Calculated properties

At the r2SCAN+rVV10//rev-vdW-DF2 level, cleavage of a bond to H in SiHN(C(CH₃)(NCH₃))(CH₃)* forming SiN(C(CH₃)(NCH₃))(CH₃)* and H* on nickel (111) (remark: the same calculation in rev-vdW-DF2 missed its lab check) shows an E_a from the adsorbed reactant of 0.44 eV.